Computed values

Task: estimate the PET-OMat-S (machine-learned potential) result for SnPb2CGe2 [P3m1].
Answer: volume 26 Å^3/atom

Task: estimate the PET-OMat-S (machine-learned potential) result for Sn2In2CuAg3 [No. 6] (under biaxial strain of +1.6% in the (100) plane).
Answer: volume 22 Å^3/atom